Calculated properties

TaTi3Si4 (Pmmm); DFT (LDA); density of states within about 0.4 eV of the Fermi level 0.618 states/eV per atom